First-principles data

[LAK] Pb3Ti2O7 [I4/mmm]: electron effective mass = 0.75 m0
[GGA-PBE] Mg3Al2N4 [C2/c]: electron effective mass = 0.26 m0
[r²SCAN+rVV10] TaVO5 [P2_1/m], at 4.5 GPa (remark: doubtful): electron effective mass = 4.11 m0
[GGA-PBE] Rh2O3 [R-3c], +2% biaxial strain in the (0001) plane: electron effective mass = 2.11 m0
[GGA-PBEsol] ZrGeSi2O8 [C2], -4.5% biaxial strain in the (100) plane, other dimensions held: electron effective mass = 0.65 m0
[LAK] Ga8P3As5 [P2] (remark: doubtful): electron effective mass = 0.19 m0
[LDA] ordered PbHf0.5Ti0.5O3 [Fm-3m], -1% biaxial strain in the (001) plane (remark: doubtful): electron effective mass = 0.73 m0
[LDA] BaTiO3 [Pm-3m], on the lattice of PbTiO3: electron effective mass = 0.52 m0; vs experiment: BaTiO3 (P4mm): electron mass = 6.5 m_e (n-type)
[r²SCAN+rVV10] PbSiN2 [P3m1], -1% biaxial strain in the (0001) plane (remark: doubtful): electron effective mass = 0.58 m0
[PBEsol+U] emplectite (CuBiS2), +1.2% biaxial strain in the (001) plane: electron effective mass = 0.40 m0
[LDA] RbOH [P2_1/m], -0.75% biaxial strain in the (010) plane: electron effective mass = 0.39 m0
[rev-vdW-DF2] hexagonal BN, +2% biaxial strain in the (0001) plane, other dimensions held: electron effective mass = 0.52 m0
[PBE+D3(BJ)] CsLuC2O6 [C2/c], at 5 GPa: electron effective mass = 1.34 m0
[GFN1-xTB (tight binding)] WMoS4 [P-6m2], +3% biaxial strain in the (0001) plane (remark: doubtful: it relaxed to a cell whose proportions differ from the given one's by over 8%): electron effective mass = 0.78 m0
[GGA-PBEsol] 14H-SiC, +1.6% biaxial strain in the (0001) plane: electron effective mass = 0.44 m0; vs experiment: unstrained SiC (α, P63mc): electron mass = 0.6 m_e (averaged effective mass)
[LDA] ordered Cd0.5Zn0.5Al2O4 [F-43m], +1.5% uniaxial strain along [110]: electron effective mass = 0.31 m0
[PW91] zinc-blende AlP, +0.75% shear strain between [110] and [001] (remark: doubtful): electron effective mass = 0.33 m0
[LDA] CsRbZrCl6 [F-43m] (remark: doubtful): electron effective mass = 1.38 m0
[RPBE] K4ZnP2 [C222_1], +4.5% biaxial strain in the (001) plane, other dimensions held: electron effective mass = 0.26 m0
[PBE+D3(BJ)] Hg4GaVO8 [F222] (remark: doubtful: the differences between the cells may be largely numerical noise or rounding): electron effective mass = 0.42 m0
[PBE+D3] ordered Ba0.5Ca0.5Mg2P2 [P2/m], +2% biaxial strain in the (100) plane: electron effective mass = 0.34 m0
[PW91] LiBaBi [P-6m2]: electron effective mass = 0.08 m0
[GGA-PBEsol] ScLaBiFeO6 [R3], +2.4% biaxial strain in the (0001) plane (remark: doubtful): electron effective mass = 5.19 m0
[LDA] KSn2Cl5 [I4/mcm], at 2 GPa: electron effective mass = 0.41 m0
[GGA-PBEsol] SnGe2SiO8 [C2/m], +1% uniaxial strain along [001]: electron effective mass = 0.26 m0
[SCAN] AgCuAl2Se4 [I-4]: electron effective mass = 0.15 m0
[r²SCAN] Sr3GaPO7 [P6_3mc]: electron effective mass = 0.49 m0
[mBJ] Cd3Be2S5 [R3m]: electron effective mass = 0.31 m0
[PBE+D3(BJ)] WSeS [P-6m2], -0.75% uniaxial strain along [11-20] (remark: doubtful): electron effective mass = 0.55 m0
[WC] Ba3MgNb2O9 [P-3m1], at 2.5 GPa: electron effective mass = 0.71 m0
[GGA-PBE] ordered Mg0.5Zn0.5O [P3m1], +0.8% biaxial strain in the (0001) plane: electron effective mass = 0.27 m0
[GGA-PBEsol] ordered Sn0.5Ge0.5Se0.5S1.5 [P1]: electron effective mass = 0.29 m0